Simulation summary

compound & space group & system & theory & result \\
\hline
(11$\bar{2}$0) NiCo$_{2}$Ir surface & P$\bar{6}$m2, #187 & film thickness 6.5 Å & GGA-PBEsol & surface energy σ 2.9 J/m2 \\
Ga$_{4}$Zn$_{3}$PtBa$_{2}$ & P$\bar{4}$m2, #115 & - & r²SCAN+SOC & mean density of states in a window of roughly ±0.4 eV centred on E$_{F}$ 0.458 states/eV per atom \\
MgAu8Al2 & P-1 & - & r²SCAN & cell length a 4.861 Å; b-axis length 6.026 Å; length of lattice vector c 7.444 Å \\
BaSbAs$_{2}$ & C2/m, #12 & Pb$_{\mathrm{Sb}}$, 1 in every 8 substituted & r²SCAN+SOC & mean density of states in a window of roughly ±0.4 eV centred on E$_{F}$ 0.166 states/eV per atom \\
AlRu$_{4}$Hf$_{3}$ & Pmmm, #47 & - & r²SCAN & formation energy per atom -0.8 eV/atom \\
CaPS$_{3}$ & R$\bar{3}$, #148 & 2D form, 3 layers thick & r²SCAN+D3(BJ) & electron effective mass 0.63 m_0 \\
(100) Ni$_{2}$La$_{3}$Ge$_{2}$ surface & Immm, #71 & film thickness 8.5 Å & r²SCAN & surface energy σ 1.1 J/m2 \\
Ga$_{6}$PdRu$_{5}$ & C2/m, #12 & Pb$_{\mathrm{Ga}}$ (next to 6 Ga, 1 Pd and 7 Ru), 1 in every 12 substituted & optPBE-vdW & mean density of states in a window of roughly ±0.4 eV centred on E$_{F}$ 0.549 states/eV per atom \\